DFT results

At the SCAN level, Cs<sub>3</sub>BiAs<sub>2</sub>F<sub>18</sub> in P-3, #147 (remark: doubtful: it includes the strain energy of another functional's geometry) shows a formation energy referenced to the R-3 phases of CsAsF<sub>6</sub> and CsBiF<sub>6</sub> of 4.760 meV per atom.